First-principles data

LDA gives neutral interstitial Au in Cs2AuMnBr6 (space group I4/mmm) (30-atom simulation cell) a cell spin magnetic moment of 13 Bohr magnetons and a largest single-site spin moment (m_max) of 4.136 Bohr magnetons. r2SCAN gives a Cu dopant on a Pt site (next to 2 Mo, 6 Ni and 4 Pt) in MoPt6Ni5 (space group Cmmm) (1 in every 18 substituted) (remark: doubtful) a cell spin magnetic moment of 11.55 Bohr magnetons. PBEsol gives a Pb dopant on an In site in InFeB2O6 (space group R-3) (1 in every 4 substituted) (remark: not the ground state) a cell spin magnetic moment of 19 Bohr magnetons and a largest single-site spin moment (m_max) of 3.952 Bohr magnetons. rMS-RPBEl gives a Cr dopant on a Rh site in L12 TaRh3 (space group Pm-3m) (1 in every 24 substituted) (remark: doubtful) a cell spin magnetic moment of 2.514 Bohr magnetons. LDA gives a neutral Mg vacancy (next to 3 S and 1 Se) in Mg2Cd2S3Se (space group R3m) (32-atom cell) (remark: doubtful) a cell spin magnetic moment of 0.000 Bohr magnetons. PBEsol predicts that a Te dopant on a Br site (2-fold site) in Rb2NaScBr6 (space group I4/m) (1 in every 30 substituted) has a cell spin magnetic moment of 1 Bohr magnetons and a largest single-site spin moment (m_max) of 0.487 Bohr magnetons. r2SCAN predicts that a Fe dopant on a Ni site in NiIn2Te4 (space group I-4) (1 in every 5 substituted) has a cell spin magnetic moment of 11.94 Bohr magnetons and a largest single-site spin moment (m_max) of 3.444 Bohr magnetons. r2SCAN predicts that a Co dopant on a Hg site in hexagonal HgO (doped with 8.33% cobalt) has a cell spin magnetic moment of 3 Bohr magnetons and a largest single-site spin moment (m_max) of 2.494 Bohr magnetons. PBEsol predicts that a neutral missing Y atom (site 2 of 3) in Y3Sc4AlN8 (space group P2) (32-atom simulation cell) (remark: doubtful: the moment doesn't fit the electron count, so bands are partly filled on this k-mesh) has a cell spin magnetic moment of 0.775 Bohr magnetons and a largest single-site spin moment (m_max) of 0.094 Bohr magnetons. LDA gives Sn substituting for Al (site 1 of 3) in In5Al3As8 (space group R3m) (1 in 9) (remark: doubtful) a cell spin magnetic moment of 0.236 Bohr magnetons and a largest single-site spin moment (m_max) of 0.044 Bohr magnetons. GAM predicts that a neutral H interstitial in CsNiBr3 (space group P63/mmc) (30-atom cell) has a cell spin magnetic moment of 11 Bohr magnetons and a largest single-site spin moment (m_max) of 1.327 Bohr magnetons. HISS predicts that Br substituting for Se (8-fold site) in CmSe2 (space group P4/nmm) (1 in 16) (remark: doubtful) has a cell spin magnetic moment of 55.22 Bohr magnetons. r²SCAN+rVV10 predicts that an Ir dopant on a Si site (site 2 of 2) in kyanite (Al2SiO5) (1 in every 4 substituted) has a cell spin magnetic moment of 1 Bohr magnetons and a largest single-site spin moment (m_max) of 0.470 Bohr magnetons. r2SCAN gives a neutral missing Cl atom in KICl2 (space group C2/c) (32-atom simulation cell) a cell spin magnetic moment of 1 Bohr magnetons and a largest single-site spin moment (m_max) of 0.333 Bohr magnetons. PBEsol predicts that a Ga dopant on a Pb site (site 1 of 2) in MgPb4Se5 (space group C2/m) (1 in every 12 substituted) (remark: doubtful) has a cell spin magnetic moment of 0.331 Bohr magnetons and a largest single-site spin moment (m_max) of 0.079 Bohr magnetons. PBEsol gives a neutral missing Ge atom (site 2 of 2) in 4H-GeC (32-atom simulation cell) (remark: doubtful) a cell spin magnetic moment of 0.438 Bohr magnetons and a largest single-site spin moment (m_max) of 0.240 Bohr magnetons.